Formula	Space group	Method	Result
triclinic Cl₂Cs₄I₃Tl	P1, triclinic	DFT (r2SCAN)	nearest-neighbor distance averaged over I atoms 3.558 Å
monoclinic AgBaI₃	C2/m, monoclinic	DFT (r2SCAN)	nearest-neighbor distance averaged over I atoms 2.851 Å
monoclinic Br₂IInSn	C2/m, monoclinic	hybrid DFT (HSE06)	nearest-neighbor distance averaged over I atoms 3.216 Å; nearest-neighbor distance averaged over Br atoms 2.860 Å
triclinic Cl₃IRbSTa	P1, triclinic	DFT (PBEsol)	nearest-neighbor distance averaged over I atoms 2.752 Å
orthorhombic Cl₃Cs₂IMg	Immm, orthorhombic	DFT (r2SCAN)	nearest-neighbor distance averaged over I atoms 2.876 Å
triclinic Br₃Cl₄Hf₂I	P1, triclinic	HSE06+D3	nearest-neighbor distance averaged over I atoms 2.670 Å
monoclinic Cl₄Cs₂I₂Th	C2/m, monoclinic	DFT (r2SCAN)	nearest-neighbor distance averaged over I atoms 3.120 Å